DFT results

- [Ga(C4H13N3)(H2O)3]3+ (solvent: water), octahedral, singlet, ligand bound by 3 amine N; ligand, in any protonation state: diethylenetriamine: ωB97M-V/SMD//B3LYP-D4 with no outer waters lowest Wiberg bond order from Ga to the ligand's amine N 0.43, maximal Wiberg bond index from Ga to a ligand amine N atom 0.46, smallest Ga–O(water) Wiberg bond index (WBI) 0.37, Ga–H₂O Wiberg bond order (highest value) 0.39